Calculated properties

SnHgCu2STe3 (Cm, no. 8), +3% [010] uniaxial strain by r2SCAN meta-GGA => theoretical band gap 0.00 eV
body-centered cubic niobium metal, [001] axis strained by -3%, remaining dimensions unchanged by DFT (PBEsol) => density of states within about 0.2 eV of the Fermi level 1.480 states/eV per atom, mean Fermi velocity 5.703 10⁵ m/s, energy relative to the unstrained cell 13.27 meV/atom, uniaxial stress, positive in tension -8.279 GPa
γ-InSe (R3m), +2% uniaxial strain along [1-100] by r²SCAN+D3(BJ) => volume 29.8 Å³ per atom
AlZn2Pd (P6_3/mmc, no. 194) by LAK => density of states within about 0.2 eV of the Fermi level 0.217 states/eV per atom